Computed values

Formula & Space group & Case & Theory & Remark & Result \\
\hline
orthorhombic intermetallic Ta4W3Ir & #47 & - & r2SCAN & - & lattice parameter a 3.235 angstrom; unit-cell parameter b 4.540 angstrom; unit-cell edge length c 9.050 angstrom \\
rhombohedral intermetallic Mn2Fe2Co & #166 & (10-11) slab, film thickness 8.4 Å & r2SCAN & doubtful: the cell isn't fully relaxed & net spin moment 2.11 μB/atom \\
hexagonal barium calcium ruthenium oxide Ba3CaRu2O9 & #194 & F_O defect (next to 1 Ru), sublattice concentration 1/18 & PBEsol & not the ground state & calculated occupied-unoccupied gap 0.000 eV \\
orthorhombic titanium tungsten niobium oxide TiW2NbO8 & #35 & (010) slab, film thickness 10.3 Å & OFR2 & - & density of states N(E) averaged over approximately EF ± 0.2 eV 0.419 states/eV per atom \\